crystal & space group & theory & bulk modulus [GPa] \\
\hline
hexagonal Rh$_6$Sn$_5$Bi & P-6, No. 174 & r²SCAN & 140 \\
orthorhombic Rh$_2$Ir & Immm, No. 71 & r²SCAN & 316 \\
orthorhombic HfMn$_2$Co$_3$Sb$_3$ & Imm2, No. 44 & r²SCAN & 110 \\
tetragonal Ac$_2$MgCd$_3$Al$_4$ & P-4m2, No. 115 & GGA-PBEsol & 63 \\
trigonal Cu$_7$Pd$_2$Te$_{12}$ & P-31m, No. 162 & r2SCAN+rVV10 & 74 \\
monoclinic Mn$_2$NiGa$_2$B$_2$ & P2/m, No. 10 & r²SCAN & 143 \\
rhombohedral Nd$_3$O$_4$F & R-3m, No. 166 & r²SCAN & 133 \\
orthorhombic GaSbS & Pnma, No. 62 & r2SCAN+rVV10 & 37 \\